DFT results

monoclinic ZrTiSiGe in #6 ((001) plane strained biaxially by +0.75%) was studied in PET-OMAD-S (machine-learned potential), where its strain energy E$_{s}$ equals 1.367 meV atom⁻¹ and its half-trace of the in-plane stress tensor (compression negative) equals 1.743 GPa.

Within EAM (force field), L12 Cu$_{3}$Ag in #221 ((001) plane strained biaxially by +1%) is found to have a strain energy E$_{s}$ of 0.971 meV atom⁻¹ and a half-trace of the in-plane stress tensor (compression negative) of 1.129 GPa.

Within MACE-MPA-0+D3(BJ) (machine-learned potential), orthorhombic WMoSe$_{4}$ in #51 ((100) plane strained biaxially by +2%) is found to have a strain energy E$_{s}$ of 11.48 meV atom⁻¹ and a half-trace of the in-plane stress tensor (compression negative) of 4.357 GPa.

Within SevenNet-l3i5+D3(BJ) (machine-learned potential), rhombohedral ScCdInO$_{4}$ in #160 ((0001) plane strained biaxially by +2.4%) is found to have a strain energy E$_{s}$ of 11.72 meV atom⁻¹ and a half-trace of the in-plane stress tensor (compression negative) of 5.397 GPa.

Within rVV10, trigonal Mo$_{2}$SeTe$_{3}$ in #156 (+1% [0001] uniaxial strain) is found to have a strain energy E$_{s}$ of 0.372 meV atom⁻¹ and a stress along the uniaxial loading direction (positive for tension) of 0.453 GPa.

Within GFN1-xTB (tight binding), Ga5AlN6 in R3 (+0.8% uniaxial strain along [0001]) is found to have a strain energy E$_{s}$ of 0.452 meV atom⁻¹ and a stress along the uniaxial loading direction (positive for tension) of 1.404 GPa.

orthorhombic Sn$_{2}$GeSi in #25 (+3% biaxial strain in (001), no Poisson relaxation) was studied in PET-OMat-S (machine-learned potential), where its strain energy E$_{s}$ equals 16.46 meV atom⁻¹ and its half-trace of the in-plane stress tensor (compression negative) equals 2.892 GPa.

Within PET-OMat-S (machine-learned potential), TaNbC2 in Cm (-0.5% uniaxial strain along [001]) is found to have a strain energy E$_{s}$ of 0.311 meV atom⁻¹ and a stress along the uniaxial loading direction (positive for tension) of -1.839 GPa.